{"compound": "Ir3Zn5", "space_group": "Cmmm", "method": "r2SCAN", "magnetic moment [μB/atom]": 0.00}
{"compound": "Ga3SiCN3", "space_group": "Pm", "method": "r2SCAN", "magnetic moment [μB/atom]": 0.00}
{"compound": "silver copper titanium telluride AgCuTiTe3", "space_group": "C2/m", "method": "r2SCAN+rVV10", "magnetic moment [μB/atom]": 0.00}
{"compound": "intermetallic Ba3Ca4", "space_group": "I4/mmm", "method": "r2SCAN", "magnetic moment [μB/atom]": 0.00}
{"compound": "Na2Al2Te3S", "space_group": "C2", "method": "r2SCAN+rVV10", "magnetic moment [μB/atom]": 0.00}
{"compound": "intermetallic MgPd7Au4", "space_group": "P4/mmm", "method": "r2SCAN", "remark": "the magnetic order is undecided", "magnetic moment [μB/atom]": 0.03}
{"compound": "Y4O4S3", "space_group": "Amm2", "method": "r2SCAN+rVV10", "magnetic moment [μB/atom]": 0.00}
{"compound": "mercury tin sulfide HgSnS3", "space_group": "C2221", "method": "r2SCAN", "magnetic moment [μB/atom]": 0.00}